First-principles data

According to linear response in PBEsol, hexagonal BeLaSi in P-6m2, No. 187 has an electron-phonon coupling λ of 0.76. According to linear response in PBEsol, Sc2Tc in I4/mmm has an electron-phonon coupling λ of 0.80.